Formula; Space group; Case; Theory; Result
Si; Fd-3m, No. 227; (111)[11-2] shear at a constant hydrostatic pressure of 4 GPa, other stress components relaxed, stress and strain relative to the hydrostatic state; GGA-PBEsol; "true shear stress (at 1.4% shear strain) 0.73 GPa; true shear stress (at 3.5% shear strain) 1.77 GPa; true shear stress (at 7% shear strain) 3.23 GPa; true shear stress (at 10.5% shear strain) 4.31 GPa; true shear stress (at 14% shear strain) 5.04 GPa; true shear stress (at 17.5% shear strain) 5.59 GPa"
AlN; P6_3mc, No. 186; wurtzite, (11-22)[11-2-3] shear, all other stress components relaxed; r²SCAN; "true shear stress (at 1.4% shear strain) 1.97 GPa; true shear stress (at 3.5% shear strain) 4.82 GPa; true shear stress (at 7% shear strain) 9.12 GPa; true shear stress (at 10.5% shear strain) 12.4 GPa; true shear stress (at 12.2% shear strain) 13.4 GPa; true shear stress (at 14% shear strain) 13.8 GPa"